Simulation summary

- WAl6Sr4O16 (#217): HSE06 with spin-orbit coupling where it matters, at 300 K density of states effective mass for electrons m_de with the HSE06 hybrid functional 0.56 m₀
- Ca3Ga4O9 (P-1), carriers: electrons: HSE06 with spin-orbit coupling where it matters, at 300 K density of states effective mass for electrons m_de with the HSE06 hybrid functional 0.40 m₀
- GaInO3 (#148), carriers: electrons: HSE06 with spin-orbit coupling where it matters, at 300 K density of states effective mass for electrons m_de with the HSE06 hybrid functional 0.23 m₀
- ZnMg4O5 (#12): HSE06 with spin-orbit coupling where it matters, at 300 K density of states effective mass for electrons m_de with the HSE06 hybrid functional 0.35 m₀